Computed values

With HSE06, we obtain for alpha-quartz GeO$_2$ (P3$_2$21, No. 154) a net magnetic moment μ of 0.00 μ_B/atom.
Calculations on InAsS (P2$_1$/m, No. 11) with HSEsol yield a calculated band gap of 0.00 eV.
Calculations on Ba$_2$Mn$_2$P$_2$O (P6$_3$/mmc, No. 194) with r2SCAN+rVV10 yield a density of 4.87 g cm⁻³, an energy above the convex hull of competing phases of 119 meV/atom and an atomisation energy per atom of 4.49 eV per atom.
With vdW-DF3-opt2, we obtain for Pd$_5$BiSe$_2$ (I4/mmm, No. 139) a net magnetic moment μ of 0.00 μ_B/atom.
With phonons at Γ and the response to a field (r2SCAN+rVV10), we obtain for Ge$_2$SiS$_6$ (C2/c, No. 15) a static dielectric constant ε$_s$ (AMSET input) of 8.2 and a ħω_po of 36 meV.
With r2SCAN+rVV10, we obtain for Ba$_4$Bi$_2$O (I4mm, No. 107) a V/N of 37.1 Å³ per atom.
Calculations on LuGaO$_3$ (P6$_3$cm, No. 185) with PBE0 yield a V/N of 11.9 Å³ per atom.
Calculations on Cu$_2$NiSnO$_4$ (P2/m, No. 10) with r2SCAN yield a density of 6.32 g cm⁻³, an energy above the convex hull of competing phases of 22 meV/atom and an atomisation energy per atom of 4.55 eV per atom.
With the Boltzmann equation for a metal (on r2SCAN's electron-phonon coupling, with PBEsol's spin-orbit correction), we obtain for Sc$_{10}$Tl$_4$O$_3$ (I4/mmm, No. 139) an electron mean free path λ at 300 K (r2SCAN, with any SOC correction) of 3.1 nm, a phonon contribution to the electrical resistivity at 300 K of 95.95 micro-ohm cm, a line resistivity at 8 nm linewidth and 300 K (square cross-section, r2SCAN with any spin-orbit coupling correction) of 90.5 micro-ohm cm, a τ$_{Drude}$ (300 K, r2SCAN, SOC-corrected where applicable) of 12.4 fs, a maximum-to-minimum directional resistivity ratio from r2SCAN with any spin-orbit coupling correction of 3.03 and a ρ$_{ph}$(300 K) along the best-conducting direction (r2SCAN, SOC-corrected where applicable) of 74.50 micro-ohm cm.
Calculations on Ti$_2$ZnIn (P4/mmm, No. 123) (gap: HSE06, wavelength: 248, period: 100, width: 30, height: 150) with Meep, on PBEsol yield an extinction ratio of the wire-grid polariser at a wavelength of 248 nm of 33.8 dB and a wire-grid polarizer transmittance at 248 nm of 46 %.
Calculations on quartz (SiO$_2$) (P3$_2$21, No. 154) with a photodiode's simulation (drift-diffusion, with HSE06's gap and AMSET on r2SCAN's bands) (remark: for evenly absorbed light, since the calculation absorbs none) yield a saturation current density J$_{sat}$ of 149.7 A/cm².
With AMSET (on HSE06's bands), we obtain for TeS$_2$ (R-3m, No. 166) a photodiode electron mobility μ$_n$ of 174.2 cm2/V·s and a μ$_h$ (photodiode) of 24.8 cm2/V·s.
With r2SCAN, for the best-conducting or the mean polarisation, we obtain for Sb$_3$Te$_2$ (R-3m, No. 166) (remark: above a zero of ε1 at 0.91 eV that is too damped to count) a ħω_p of the lowest plasmon (most conductive polarisation or polarisation average) of 16.46 eV.
With OFR2, we obtain for β-Nb$_2$N a V/N of 13.4 Å³ per atom.
With r2SCAN+rVV10, we obtain for YScZn (P4/nmm, No. 129) a compression modulus of 62 GPa.
With r2SCAN, we obtain for InGaS3 (P61) an optical dielectric constant calculated with r2SCAN of 5.55.
With r2SCAN, we obtain for Re17Fe12 (I-43m) (remark: the magnetic order is undecided) a maximum local magnetic moment of 2.63 μ_B, a saturation magnetization of 0.92 T, an unsigned degree of spin polarisation at E$_F$ of 25 % and a magnetic energy difference ΔE = E$_{other}$ − E$_{FM}$ (lowest-energy other order) of 2 meV per magnetic atom.
With PBEsol, we obtain for BaLaSn (I4/mmm, No. 139) a compression modulus of 30 GPa.
With r2SCAN, we obtain for CdAlSbSe (R3m) a lattice thermal conductivity along the most conductive direction at 300 K (BTE, r2SCAN) of 9.24 W m⁻¹ K⁻¹.
Calculations on Ti2Ge (P63/mmc) with r2SCAN+rVV10 yield a hyperbolic bandwidth of 0.00 eV, a CIELAB chroma of 4, a lightness index L* of 77, an a* (+ red, − green) of -2, a colour coordinate b* of 3 and a total solar absorptance of a smooth, flat surface of 43 %.
Calculations on BeP$_2$N$_4$ (R-3, No. 148) with a calculation of effective masses (r2SCAN on HSE06's structure, without spin-orbit coupling) yield an electron DOS mass of 1.12 m0, a hole DOS mass of 1.78 m0, an avg. m$_h$* of 1.11 m0, a smallest splitting between the lowest and next conduction bands near the conduction band minimum of 0.28 eV, an electron effective mass in the lightest direction of 0.47 m0 and an electron effective mass in the heaviest direction of 2.02 m0.
With phonons alone in r2SCAN, at 300 K, we obtain for γ-MoC (P-6m2) an electron mean free path λ at 300 K (r2SCAN, with any SOC correction) of 22.5 nm and a phonon contribution to the electrical resistivity at 300 K of 8.43 micro-ohm cm. When MoC (hexagonal) is measured, the resistivity is 50 μΩ cm.
Calculations on the (210) surface of Zr10NiSnSb4 (I422) (no spin) with r2SCAN yield a work function of 3.79 eV.
With r2SCAN, we obtain for KMgBO$_3$ (P2$_1$3, No. 198) a net magnetic moment μ of 0.00 μ_B/atom.